Calculated properties

1. Si dangling bond (backed by three N) near the interface of SiO2 on Si3N4, d_int = 6.8 Å (in a-Si3N4, from interface #1): DFT-HSE06 (remark: one site in one model; a metastable level; the glass itself may hold the carrier; a nearby site is lower; a lower state of another sort isn't counted; this method missed its lab check) +1/0 CTL referenced to the VBM of amorphous Si3N4 3.66 eV, conduction band minimum of amorphous Si3N4 minus the (+1/0) charge transition level 0.78 eV, +1/0 CTL referenced to the VBM of amorphous SiO2 6.07 eV, conduction band minimum of amorphous SiO2 minus the (+1/0) charge transition level 1.40 eV